Computed values

At the r²SCAN level, Rh8PdPt2 (C2/m) shows a reflectance trough wavelength of 410 nm and a reflectivity at the bottom of the spectral dip of 75 %.
At the r²SCAN level, Sc6In2CO (Fm-3m) shows a reflectance trough wavelength of 570 nm and a reflectivity at the bottom of the spectral dip of 43 %.
At the r²SCAN+rVV10 level, Ba5La3S8 (R-3m) shows a reflectance trough wavelength of 560 nm and a reflectivity at the bottom of the spectral dip of 5 %.
At the r²SCAN level, BaCuGa3 (Cmcm) shows a reflectance trough wavelength of 480 nm and a reflectivity at the bottom of the spectral dip of 48 %.
At the r²SCAN+rVV10 level, Ag3TeSe2 (C2/m) shows a reflectance trough wavelength of 550 nm and a reflectivity at the bottom of the spectral dip of 29 %.
According to r²SCAN, SrIrAl9 (P63/mmc) has a reflectance trough wavelength of 660 nm and a reflectivity at the bottom of the spectral dip of 62 %.
At the r²SCAN level, Ni2IrZn4 (I4/mmm) shows a reflectance trough wavelength of 720 nm and a reflectivity at the bottom of the spectral dip of 54 %.
According to r²SCAN, Hf2AuC (R-3m) has a reflectance trough wavelength of 400 nm and a reflectivity at the bottom of the spectral dip of 33 %.
At the r²SCAN level, MgCu2Al (Fm-3m) shows a reflectance trough wavelength of 740 nm and a reflectivity at the bottom of the spectral dip of 38 %.
At the r²SCAN+rVV10 level, Ba2Pd4Bi3As (P-4m2) shows a reflectance trough wavelength of 480 nm and a reflectivity at the bottom of the spectral dip of 26 %.
At the r²SCAN level, TaNb5Sb2 (P-4m2) shows a reflectance trough wavelength of 620 nm and a reflectivity at the bottom of the spectral dip of 55 %.
According to r²SCAN, ScNbRh2 (P4/mmm) has a reflectance trough wavelength of 410 nm and a reflectivity at the bottom of the spectral dip of 44 %.
At the r²SCAN level, TaNbAuC (R3m) shows a reflectance trough wavelength of 410 nm and a reflectivity at the bottom of the spectral dip of 46 %.
According to r²SCAN, Sc3Ru2PdIn3 (P-62m) has a reflectance trough wavelength of 420 nm and a reflectivity at the bottom of the spectral dip of 48 %.
At the r²SCAN level, ScHfNiCu (F-43m) shows a reflectance trough wavelength of 390 nm and a reflectivity at the bottom of the spectral dip of 32 %.
According to r²SCAN, Sc4IrPd2Ag (R-3m) has a reflectance trough wavelength of 420 nm and a reflectivity at the bottom of the spectral dip of 25 %.